Calculated properties

Crystal & Space group & Functional & Remark & Mixing enthalpy with respect to Cm Ga₆PAs₂Sb₃ and Cm Al₆PAs₂Sb₃ [meV atom⁻¹] \\
\hline
GaAl₅PAs₂Sb₃ & Cm & mBEEF & doubtful: it includes the strain energy of another functional's geometry & 9.747 \\
Ga₃Al₃PAs₂Sb₃ & Cm & DFT-HSE06 & - & 17.84 \\